{"compound": "trigonal Ni3 Si3 Ti2 Zr1", "space_group": "P3m1, #156", "system": "+3% biaxial strain in the (0001) plane, other dimensions held", "method": "MACE-MPA-0 (machine-learned potential)", "E_strained − E_unstrained [meV per atom]": 26.83, "average in-plane stress (σxx + σyy)/2 (tensile > 0) [GPa]": 8.895}
{"compound": "tetragonal sodium hexafluorotantalate", "space_group": "P4₂/mcm, #132", "method": "mBEEF", "enthalpy of formation [eV atom⁻¹]": -3.38}
{"compound": "NaCd2AlS4", "space_group": "I-42m", "method": "GGA-PBEsol", "mean atomic volume [Å3/atom]": 23.6}
{"compound": "trigonal ordered ZrS₀.₅Se₁.₅", "space_group": "P3̄m1, #164", "method": "rVV10", "bulk modulus [GPa]": 36}
{"compound": "tetragonal calcium thioaluminate", "space_group": "P4̄2m, #111", "method": "MS2", "enthalpy of formation [eV atom⁻¹]": -1.45}
{"compound": "tetragonal aluminum telluride", "space_group": "I4₁md, #109", "method": "GGA-PBEsol", "lowest zone-center optical phonon frequency (negative if imaginary) [cm^-1]": 29.93, "average κL at room temperature [W/(m·K)]": 0.858, "κ_lat ⊥ c at room temperature [W/(m·K)]": 0.904, "c-axis κ_lat at room temperature [W/(m·K)]": 0.765, "Tr(κL)/3 at room temperature with zero isotopic mass variance [W/(m·K)]": 0.868}
{"compound": "trigonal Pt1 Se8 Zr3", "space_group": "P3̄m1, #164", "method": "r²SCAN+D3(BJ)", "lowest zone-center optical phonon frequency (negative if imaginary) [cm^-1]": 17.55}
{"compound": "trigonal Al2 As2 Ga1 P1", "space_group": "P3m1, #156", "method": "GGA-PBEsol", "cell length a [Å]": 3.964, "cell length c [Å]": 9.703, "ρ_calc [g/cm³]": 3.830, "nearest-neighbor distance averaged over all atoms [Å]": 2.411}